1. lanthanum-doped wurtzite AlN (33.3% of cation sites), (0001) film, -1% biaxial strain, one Al₃₂La₁₆N₄₈ SQS: PBEsol (remark: not checked against measurements) open-circuit LA velocity along c, vL^D 6.97 km/s
2. wurtzite AlN alloyed with Ca and Zr at 8.33% and 8.33% of the cation sites, respectively, (0001) film, -2% biaxial strain, one Al₄₀Ca₄Zr₄N₄₈ SQS: PBEsol (remark: not checked against measurements) open-circuit LA velocity along c, vL^D 9.59 km/s
3. wurtzite AlN alloyed with Li and Ta at 4.17% and 4.17% of the cation sites, respectively, zero pressure, one Al₄₄Li₂Ta₂N₄₈ SQS: LDA open-circuit LA velocity along c, vL^D 9.71 km/s
4. indium-doped wurtzite GaN (16.7% of cation sites), (0001) film, +2% biaxial strain, one Ga₄₀In₈N₄₈ SQS: PBEsol (remark: not checked against measurements) open-circuit LA velocity along c, vL^D 7.19 km/s
5. wurtzite AlN alloyed with Be and Ge at 16.7% and 16.7% of the cation sites, respectively, zero pressure, one Al₃₂Be₈Ge₈N₄₈ SQS: LDA open-circuit LA velocity along c, vL^D 10.20 km/s
6. wurtzite GaN with hafnium substituted on 12.5% of cation sites and a compensating cation-vacancy concentration of 4.17% of cation sites, zero pressure, one Ga₄₀Hf₆N₄₈ SQS: PBEsol (remark: not checked against measurements) open-circuit LA velocity along c, vL^D 6.55 km/s
7. lanthanum-doped wurtzite AlN (25% of cation sites), zero pressure, one Al₃₆La₁₂N₄₈ SQS: LDA open-circuit LA velocity along c, vL^D 7.76 km/s
8. wurtzite AlN with Gd on 33.3% of the cation sites, (0001) film at 0% biaxial strain, one quasi-random Al32Gd16N48 cell: r2SCAN (remark: not checked against measurements) open-circuit LA velocity along c, vL^D 6.92 km/s
9. wurtzite AlN with Zn on 8.33% of the cation sites and Hf on 8.33% of the cation sites, stress-free, one quasi-random Al40Zn4Hf4N48 cell: PBEsol open-circuit LA velocity along c, vL^D 8.72 km/s
10. wurtzite AlN alloyed with Mg and Ta at 8.33% and 4.17% of the cation sites, respectively, zero pressure, one Al₄₂Mg₄Ta₂N₄₈ SQS: PBEsol open-circuit LA velocity along c, vL^D 9.57 km/s
11. wurtzite AlN alloyed with Mg and Sn at 16.7% and 16.7% of the cation sites, respectively, zero pressure, one Al₃₂Mg₈Sn₈N₄₈ SQS: HSE06 open-circuit LA velocity along c, vL^D 9.10 km/s
12. wurtzite AlN alloyed with Ca and Ge at 4.17% and 4.17% of the cation sites, respectively, zero pressure, one Al₄₄Ca₂Ge₂N₄₈ SQS: HSE06 open-circuit LA velocity along c, vL^D 10.63 km/s
13. scandium-doped wurtzite AlN (27.1% of cation sites), (0001) film, +1% biaxial strain, one Al₃₅Sc₁₃N₄₈ SQS: r²SCAN+rVV10 (remark: not checked against measurements) open-circuit LA velocity along c, vL^D 9.07 km/s
14. wz-AlN with La on 8.33% of all cation sites, ordered into alternate cation layers along c, σ = 0, Al₄₄La₄N₄₈ supercell: PBEsol open-circuit LA velocity along c, vL^D 9.70 km/s
15. gallium-doped wurtzite Al₀.₆₇Sc₀.₃₃N (8.33% of cation sites), (0001) film, -3% biaxial strain, one Al₂₈Sc₁₆Ga₄N₄₈ SQS: r²SCAN+rVV10 (remark: not checked against measurements) open-circuit LA velocity along c, vL^D 9.22 km/s
16. lutetium-doped wurtzite GaN (25% of cation sites), zero pressure, one Ga₃₆Lu₁₂N₄₈ SQS: PBEsol (remark: not checked against measurements) open-circuit LA velocity along c, vL^D 6.02 km/s